DFT results

ωB97X-D3(BJ) predicts that the transition state of the gas-phase ligand exchange ScCl3 + SiH2Cl2 → ScHCl2 + SiHCl3 (singlet path, step 1 of 2) has a magnitude of the imaginary frequency of 128 cm-1, a Sc-Si distance (additional bond between the two reactants) of 2.84 Å, a Sc-Si Mayer bond order (additional bond between the two reactants) of 0.19, a Sc-Cl distance (additional bond between the two reactants) of 2.58 Å, a Sc-Cl Mayer bond order (additional bond between the two reactants) of 0.44 and a total Hirshfeld charge on the first reactant's atoms of -0.07 e.
r2SCAN+rVV10 predicts that α-PbO2-type TiO2 with 2 La for Ti and 1 O vacancy in 8 formula units (lowest arrangement found, stress-free, space group P1) (remark: not checked against measurements; the α-PbO2-type cell is probably only metastable; the α-PbO2-type cell is partly reconstructed; the α-PbO2-type cell's phonons weren't tested) has a mean bond length of Ti of 1.911 Å, an effective coordination number of Ti of 4.9, a mean bond length of La of 2.458 Å and an effective coordination number of La of 7.2.
optB88-vdW//rev-vdW-DF2 predicts that the dissociation of adsorbed CF3 into adsorbed CF2 and F on Rh(211) (remark: the same calculation in rev-vdW-DF2 missed its lab check) has an activation barrier from the adsorbed reactant of 0.20 eV.
PBE0-D3(BJ) on r2SCAN+rVV10 geometries predicts that one Ne atom in H-containing amorphous SiBCN (8 at.% H, simulated as Si28B24N54C8H10) (bottleneck in one cell, ring of 8 Si + 3 B + 11 N, center 1.97 Å from the closest atom of the pristine glass, closest contact d(Ne–H) = 2.06 Å) (remark: not checked against measurements; the glass is a bond-switching model) has a barrier to permeation (highest point of the easiest path through the glass, relative to the free gas) of 0.45 eV and a barrier to diffusion (highest point of the easiest path through the glass, relative to the lowest site) of 0.55 eV.
scalar-relativistic MP2 predicts that a single gas-phase pair of neutral Kr and Pb atoms (lowest electronic state found, unrestricted calculation) (remark: unlike r2SCAN's) has a net number of unpaired spins (0.6 Å apart) of 2.
r2SCAN+rVV10 predicts that wurtzite GaN with 8.33% Zn and 8.33% Zr on the cation sublattice ((0001) film, 0% biaxial strain, one Ga40Zn4Zr4N48 SQS) (remark: not checked against measurements) has a lattice constant a of 3.224 Å and a lattice constant c of 5.194 Å.
PBE0-D3(BJ)/SMD//B3LYP-D4 gives the HF-induced splitting of the Si–N bond in a water-solvated silicon nitride cluster (SiF3-N(SiH3)2) (3 additional explicit water molecules, 1 M etchant, associative mechanism) (remark: this method missed its lab check; ωB97M-V's Si-N barriers are far below those from measured etch rates) a Gibbs energy barrier at 25 °C (largest rise from the reactants or any minimum reached first) of 37.6 kJ/mol and a log10 of the Eyring rate per bond in s⁻¹ (25 °C, 1 mol/L of etchant) of 6.2.
PBEsol + Landauer transport predicts that the Mn-substituted Σ5 (310)[001] STGB (Ni site) of CsCl-type NiAl (solute coverage 1.29 atoms/nm²) (remark: the same calculation in r2SCAN missed its lab check on pure metals' clean boundaries; what a magnetic solute adds depends strongly on the functional; may not be converged) has a specific resistance of one spin channel alone (spin up) of 1.11 fΩ m² and a specific resistance of one spin channel alone (spin down) of 1.90 fΩ m².
binary-encounter-Bethe (BEB) theory on Hartree-Fock orbitals with an ωB97M-V threshold predicts that gaseous BrCl (name: bromine monochloride) (remark: not checked against measurements) has a total electron-impact ionization cross section at 100 eV of 6.79 Å², a total electron-impact ionization cross section at 200 eV of 5.15 Å², a total electron-impact ionization cross section at 500 eV of 2.91 Å² and a total electron-impact ionization cross section at 1000 eV of 1.74 Å².
ωB97M-V//ωB97X-D3(BJ) gives the gas-phase dissociative electron attachment e⁻ + SnPhCl3 → SnPhCl2⁻ + Cl (remark: not checked against measurements) a thermochemical threshold energy at 0 K of 0.45 eV.
DFT-r2SCAN gives a C vacancy near the interface of SiO2 on 4H-SiC(11-20) (on the 4H-SiC side, 3.8 Å from interface 2, site with 4 Si nearest neighbors) (remark: one site in one model; a nearby site is lower; a lower state of another sort isn't counted; includes a wider rearrangement of the stack; the same calculation in HSE06 missed its lab check) an effective correlation energy U (charge +1) of -0.32 eV and an effective correlation energy U (charge 0) of 1.70 eV.
r2SCAN ΔSCF on r2SCAN+rVV10 geometries gives a Hf atom (in HfI3; bonded to 3 I, and to 3 F of the surface) of reacted HfI4 (split into HfI3 (on F) and I (on Hf)) on fluorinated monoclinic HfO2(-111), with 18.3 F per nm² (coverage 0.76 per nm²) (remark: not checked against measurements; the surface is metastable, as it has a lower form; other products may be lower; less sure for a transition metal in a compound) a core-level Hf 4f7/2 binding-energy shift (relative to Hf bonded to 4 I in gaseous HfI4) of -0.22 eV, an initial-state part of the Hf 4f7/2 shift (relative to Hf bonded to 4 I in gaseous HfI4) of 0.39 eV and a final-state (screening) part of the Hf 4f7/2 shift (relative to Hf bonded to 4 I in gaseous HfI4) of -0.61 eV.